Calculated properties

- TbNi2B2C (I4/mmm), (100) surface, 5.2 Å film: HSE12 (remark: doubtful: it includes the strain energy of another functional's geometry) surface formation energy 2.3 J/m2
- Hf1 Nb2 Si2(100) slab (P4/mbm), 13.6 Å film: WC (remark: doubtful: it includes the strain energy of another functional's geometry) surface formation energy 2.8 J/m2